Crystal & Case & Theory & Remark & Result \\
\hline
Pmc2₁ MgZnO$_2$ with an Mo-for-Zn substitution level of 3.12% (6.6×10²⁰ cm⁻³) & ordered alloy, periodic array of neutral dopants, at the undoped r2SCAN lattice, site symmetry 1, no spin-orbit coupling & LAK on r2SCAN geometries & not checked against measurements & calculated band gap of the undoped host 2.854 eV \\
InAlP$_2$ in space group P-4m2 doped to 6.8×10²⁰ cm⁻³ with Ge on the P sublattice (3.12% of sites) & chemically ordered alloy, periodic neutral impurities, r2SCAN lattice of the undoped host, spin-orbit coupling neglected & TASK on r2SCAN geometries & not checked against measurements; the band edge that is followed isn't the host's outermost in this method & calculated band gap of the undoped host 2.574 eV \\
Zn$_2$SnO$_4$ (P$_{4122}$) doped to 3.1×10²¹ cm⁻³ with Ti on the Sn sublattice (25% of sites) & neutral dopants arranged periodically, fixed undoped r2SCAN cell, without spin-orbit interaction & LAK on r2SCAN geometries & not checked against measurements & calculated band gap of the undoped host 2.266 eV; calculated gap between the doped cell's filled and empty bands (at the sampled k-points) 2.549 eV \\
I-substituted ZnSe (F-43m, 3.12% I occupancy on the Se site, 6.9×10²⁰ cm⁻³) & neutral dopants arranged periodically, fixed undoped r2SCAN cell, without spin-orbit interaction & TASK on r2SCAN geometries & not checked against measurements & calculated band gap of the undoped host 2.813 eV \\
GaSb (F-43m) with 6.25% of the Ga atoms replaced by C (1.1×10²¹ cm⁻³) & periodic dopant array, charge state q = 0, cell fixed to the undoped r2SCAN+rVV10 lattice, no SOC & HSE06 on r2SCAN geometries & not checked against measurements & calculated band gap of the undoped host 0.838 eV \\
InP (F-43m) with Al on 3.12% of the In sites (6.1×10²⁰ cm⁻³) & periodic array of neutral dopants, at the undoped r2SCAN+rVV10 lattice, no spin-orbit coupling & TASK on r2SCAN geometries & not checked against measurements & calculated band gap of the undoped host 1.814 eV; calculated gap between the doped cell's filled and empty bands (at the sampled k-points) 1.853 eV \\
Ge-substituted InSb (F-43m, 3.12% Ge occupancy on the In site, 4.5×10²⁰ cm⁻³) & periodic dopant array, charge state q = 0, cell fixed to the undoped r2SCAN+rVV10 lattice, no SOC & TASK on r2SCAN geometries & not checked against measurements & calculated band gap of the undoped host 0.421 eV \\
GaP (F-43m) with Si on 6.25% of the Ga sites (1.5×10²¹ cm⁻³) & periodic array of neutral dopants, at the undoped r2SCAN lattice, no spin-orbit coupling & LAK on r2SCAN geometries & not checked against measurements & calculated band gap of the undoped host 2.241 eV \\
diamond (Fd-3m) with Ge_C defects at a concentration of 2.8×10²¹ cm⁻³ (site fraction 1.56%) & neutral dopants arranged periodically, fixed undoped r2SCAN cell, without spin-orbit interaction & TASK on r2SCAN geometries & not checked against measurements & calculated band gap of the undoped host 4.302 eV; calculated gap between the doped cell's filled and empty bands (at the sampled k-points) 4.039 eV \\
heavily Cd-doped Si$_3$Ge (P-4m2) with 2.08% substitution on the Si sublattice (7.5×10²⁰ cm⁻³) & long-range-ordered alloy, q = 0 dopant with periodic images, nearest neighbors 2 Si and 2 Ge, r2SCAN lattice of the undoped host, site point group mm2, no SOC & HSE06 on r2SCAN geometries & not checked against measurements & calculated band gap of the undoped host 0.908 eV \\
Ga-site-doped GaN (P63mc, [Hg]/([Hg]+[Ga]) = 6.25%, N_Hg = 2.7×10²¹ cm⁻³) & neutral dopants arranged periodically, fixed undoped r2SCAN cell, without spin-orbit interaction & HSE06 on r2SCAN geometries & not checked against measurements & calculated band gap of the undoped host 3.199 eV \\
wurtzite CdS (P6₃mc) in which 1.39% of the S sites hold Br, a dopant density of 2.8×10²⁰ cm⁻³ & periodic dopant array, charge state q = 0, cell fixed to the undoped r2SCAN+rVV10 lattice, no SOC & LAK on r2SCAN geometries & not checked against measurements & calculated band gap of the undoped host 2.002 eV \\